* 27H-SiC [P3m1], +1% uniaxial strain along [11-20], other dimensions held: HSE06 mean nearest-neighbour (NN) spacing 1.885 Å, shortest Si–X distance (X in the first shell) 1.884 Å, longest Si bond length in the first coordination shell 1.893 Å
* URuGa5 [P4/mmm], applied [110]–[001] shear of +1.2%: PBEsol (remark: not the ground state) mean nearest-neighbour (NN) spacing 2.630 Å, shortest U–X distance (X in the first shell) 2.922 Å, longest U bond length in the first coordination shell 3.334 Å
* Ti2CoSb [P21/m], in the Zr2CoSb lattice: r2SCAN mean nearest-neighbour (NN) spacing 2.495 Å, avg. 1NN shell distance (Ti site) 2.552 Å
* LiPt3 [Pm-3m], in the ErPt3 lattice: PBEsol mean nearest-neighbour (NN) spacing 2.861 Å, average distance from the Li site to its 12 nearest neighbors 2.861 Å
* C4H4GaI3N2 [P-1], +1.6% biaxial strain parallel to (001), zero out-of-plane strain: r²SCAN+D3(BJ) mean nearest-neighbour (NN) spacing 1.496 Å, shortest H–X distance (X in the first shell) 1.082 Å, longest H bond length in the first coordination shell 1.084 Å
* ScPt2Zn2 [P4/mmm], in the LaPt2Zn2 lattice: PBEsol mean nearest-neighbour (NN) spacing 2.688 Å, average distance from the Sc site to its 16 nearest neighbors 3.338 Å
* LiVRhTl [F-43m], on the lattice of LiTaRhTl: PBEsol mean nearest-neighbour (NN) spacing 2.735 Å, average distance from the V site to its 8 nearest neighbors 2.735 Å
* AgHoO2 [R-3m], in the NaHoO2 lattice: PBEsol mean nearest-neighbour (NN) spacing 2.319 Å, average distance from the Ag site to its 6 nearest neighbors 2.539 Å
* Sc3Ag3VS8 [R-3m], in the Sc3Ag3VSe8 lattice: PBEsol mean nearest-neighbour (NN) spacing 2.580 Å, avg. 1NN shell distance (S site) 2.703 Å
* Ca2NiO3F [P4/nmm], in the Sr2NiO3F lattice: r2SCAN mean nearest-neighbour (NN) spacing 2.147 Å, average distance from the Ca site to its 9 nearest neighbors 2.642 Å
* La2Ir3NiP4 [P-4m2], applied [110]–[001] shear of +3.6%: r2SCAN (remark: doubtful: the cells may differ in a second way, such as a distortion that only some of them made, so their differences needn't come from the stated change) mean nearest-neighbour (NN) spacing 2.509 Å, shortest P–X distance (X in the first shell) 2.341 Å, longest P bond length in the first coordination shell 2.549 Å
* Ru6CoCu [Pm-3], in the Ru6CoAg lattice: r2SCAN mean nearest-neighbour (NN) spacing 2.481 Å, average distance from the Cu site to its 12 nearest neighbors 2.696 Å
* LaZrAgN [Cmcm], +2% biaxial strain parallel to (100), zero out-of-plane strain: r2SCAN mean nearest-neighbour (NN) spacing 2.522 Å, shortest Zr–X distance (X in the first shell) 2.266 Å, longest Zr bond length in the first coordination shell 2.329 Å
* Ta2PdS6 [C2/m], +1.5% biaxial strain in the (001) plane, other dimensions held: r²SCAN+D3(BJ) mean nearest-neighbour (NN) spacing 2.405 Å, shortest Ta–X distance (X in the first shell) 2.490 Å, longest Ta bond length in the first coordination shell 2.600 Å
* X2 phase yttrium orthosilicate, +2% biaxial strain parallel to (001), zero out-of-plane strain: r2SCAN mean nearest-neighbour (NN) spacing 1.859 Å, shortest Y–X distance (X in the first shell) 2.223 Å, longest Y bond length in the first coordination shell 2.660 Å
* Sb2Se2Te [R-3m], ε = +2% along [0001], all other strain components zero: HSE06+D3 mean nearest-neighbour (NN) spacing 2.859 Å, shortest Te–X distance (X in the first shell) 3.132 Å, longest Te bond length in the first coordination shell 3.132 Å
* SrCu2O2 [I41/amd], +2% biaxial strain parallel to (100), zero out-of-plane strain: HSE06 mean nearest-neighbour (NN) spacing 1.990 Å, shortest O–X distance (X in the first shell) 1.856 Å, longest O bond length in the first coordination shell 1.862 Å
* Al2SbBi [P-4m2], in the Ga2SbBi lattice: r2SCAN mean nearest-neighbour (NN) spacing 2.692 Å, average distance from the Al site to its 4 nearest neighbors 2.703 Å
* Ge3Si2C [P3m1], +2% biaxial strain parallel to (10-10), zero out-of-plane strain: r2SCAN mean nearest-neighbour (NN) spacing 2.208 Å, shortest Ge–X distance (X in the first shell) 2.045 Å, longest Ge bond length in the first coordination shell 2.517 Å
* V4TaIr5 [P4/mmm], on the lattice of V4CrIr5: r2SCAN mean nearest-neighbour (NN) spacing 2.626 Å, average distance from the Ta site to its 12 nearest neighbors 2.764 Å
* HfSnS3Se [Cm], ε = -2.4% along [010], all other strain components zero: r²SCAN+D3(BJ) mean nearest-neighbour (NN) spacing 2.544 Å, shortest Se–X distance (X in the first shell) 2.669 Å, longest Se bond length in the first coordination shell 2.671 Å
* RbHg2ScTe4 [I222], applied [010]–[100] shear of +2.25%: HSE06 mean nearest-neighbour (NN) spacing 2.833 Å, shortest Hg–X distance (X in the first shell) 2.653 Å, longest Hg bond length in the first coordination shell 2.661 Å
* ScU3Cu8Si8 [I4mm], +4.5% biaxial strain parallel to (001), zero out-of-plane strain: PBEsol mean nearest-neighbour (NN) spacing 2.514 Å, shortest Cu–X distance (X in the first shell) 2.316 Å, longest Cu bond length in the first coordination shell 2.439 Å
* InGa2Al3As6 [P3m1], ε = +1.6% along [11-20], all other strain components zero: HSE06 mean nearest-neighbour (NN) spacing 2.477 Å, shortest As–X distance (X in the first shell) 2.453 Å, longest As bond length in the first coordination shell 2.638 Å
* Ti3Nb [Pmmn], applied [100]–[010] shear of +0.75%: r2SCAN mean nearest-neighbour (NN) spacing 2.759 Å, shortest Ti–X distance (X in the first shell) 2.748 Å, longest Ti bond length in the first coordination shell 3.048 Å
* HfAuGeSi [P4/nmm], in the HfCuGeSi lattice: r2SCAN mean nearest-neighbour (NN) spacing 2.647 Å, average distance from the Au site to its 12 nearest neighbors 2.777 Å
* LaCoIn5 [P4/mmm], applied [100]–[001] shear of +2.25%: r2SCAN mean nearest-neighbour (NN) spacing 2.867 Å, shortest Co–X distance (X in the first shell) 2.689 Å, longest Co bond length in the first coordination shell 2.756 Å
* V9Cr4 [R-3m], in the V9W4 lattice: PBEsol mean nearest-neighbour (NN) spacing 2.483 Å, avg. 1NN shell distance (Cr site) 2.880 Å
* ScPt5Sb [P4/mmm], ε = +3.6% along [100], all other strain components zero: r2SCAN mean nearest-neighbour (NN) spacing 2.739 Å, shortest Sc–X distance (X in the first shell) 2.808 Å, longest Sc bond length in the first coordination shell 2.895 Å
* TiPd3 [Pmmn], +3% biaxial strain parallel to (001), zero out-of-plane strain: r2SCAN mean nearest-neighbour (NN) spacing 2.766 Å, shortest Pd–X distance (X in the first shell) 2.761 Å, longest Pd bond length in the first coordination shell 2.870 Å
* ZrCr2MnO8 [Cm], in the TiCr2MnO8 lattice: r2SCAN mean nearest-neighbour (NN) spacing 1.802 Å, average distance from the Zr site to its 6 nearest neighbors 2.026 Å
* Os9O10 [P-1], in the Fe9O10 lattice: r2SCAN mean nearest-neighbour (NN) spacing 1.955 Å, average distance from the Os site to its 6 nearest neighbors 2.184 Å